Calculated properties

formula & method & remark & defect segregation energy with respect to bulk NiSi$_2$ (negative = bound) [eV] \\
\hline
diffusion of the interstitial O along the Σ5 (310)[001] symmetric tilt grain boundary in fluorite NiSi2 & r²SCAN & not checked against measurements & -1.72 \\